Calculated properties

Formula, Symmetry, Case, Method, Remark, Result
Mg2Sn2As3P, C2, Nd on Mg's site, r2SCAN+rVV10 with HSE06 band edges, 4f levels left out, transition level above valence band (+1/0) 1.47 eV; transition level below conduction band (+1/0) 0.01 eV
Cr5B2P, I4/mcm, "(001) surface, ending in P over 2 Cr and, on the other side, ending in 2 Cr over CrB2", r2SCAN, -, mean surface energy 2.12 J/m²; mean tensile surface stress averaged over directions -1.1 N/m
thorium nitride iodide, "P4/nmm, no. 129", Nb on the Th site (Nb_Th), HSE06, -, transition level above valence band (+1/0) 1.74 eV; transition level below conduction band (+1/0) 1.98 eV; transition level above valence band (0/-1) 3.28 eV; transition level below conduction band (0/-1) 0.43 eV
chalcopyrite copper indium sulfide, -, "Cu_In + In_Cu antisite pair, charge: 0", r2SCAN, -, energy to exchange two nearby atoms 0.99 eV